First-principles data

Within OFR2, BaCu2Si in Pmmn is found to have an electronic density of states near the Fermi level (within about 0.2 eV) of 0.374 states/eV per atom.
A neutral carbon interstitial (C_i) in Rh2Mg2Si in P4/mbm, No. 127 (40-atom supercell, referenced to the pure elements) was studied in r²SCAN, where its ΔEf equals 1.6 eV.
Within GGA-PBEsol, a (100) film of Sr2In2O5 (about 14 Å thick (on the ordered crystal's own axes), with Ca for the outermost Sr) is found to have an ionisation energy of 4.6 eV.
Within rVV10, Bi4Sb2Se4Te5 in Cm, No. 8 is found to have a min. optical phonon freq. at Γ (imag. as negative) of 33.09 1/cm.
A neutral indium antisite on the lanthanum site (InLa) in In5AuLa in P4/mmm, No. 123 (28-atom supercell, referenced to the pure elements) was studied in r²SCAN+SOC (remark: doubtful: it includes the strain energy of another functional's geometry), where its ΔEf equals 2.9 eV.
Lead replacing germanium (PbGe) in Ni2GeO4 in Fd-3m, No. 227 (on 1 of 4 sublattice sites) was studied in PBEsol+DMFT, where its maximum dynamically screened moment of a d shell in the paramagnetic state equals 1.867 μB and its maximum equal-time d-shell moment equals 1.904 μB.
Within GGA-PBEsol, a (110)-oriented surface of half-Heusler CuMgSb (4.4 Å thick film) is found to have a surface energy γ of 0.8 J/m^2.
Within PET-OMAD-S (machine-learned potential), a neutral Si vacancy (site 3 of 6) in GeSi3 in P3m1 (32-atom cell, Ge-rich) is found to have a ΔEf of 3.3 eV.